First-principles data

compound & space group & system & functional & remark & result \\
\hline
HfZrO4 & Pc & vacancy of Zr, net spin 0 μB at charge 0 and 1 μB at charge -1 & HISS & the same atoms are lower as another defect; a lower electronic state was found; one vibration describes it poorly; the host also self-traps holes; from an extrapolated curve; such barriers missed their lab check, and real ones can be far lower & Marcus-theory energy barrier to hole capture, initial charge -1 0.25 eV \\
3C-silicon carbide & - & indium atom occupying a carbon lattice site, q = +2, 3 unpaired spins, without phonon-carrier scattering & r2SCAN + T-matrix and Boltzmann transport & this method missed its lab check on dopants that give free carriers; the defect's scattering is probably a little low; leaves out scattering by the defect's spin or reorientation; may not be converged in the phonon mesh & κ$_{ph}$ (T = 300 K, n$_{def}$ = 1 × 10¹⁷ cm⁻³) 502 W/(m·K); κ$_{L}$ at room temperature with 1 × 10¹⁸ defects/cm³ 483 W/(m·K); lattice thermal conductivity κ$_{l}$ (300 K, 1e19 defects/cm³) 390 W/(m·K); 300 K lattice thermal conductivity at a defect density of 1E20 cm-3 181 W/(m·K) \\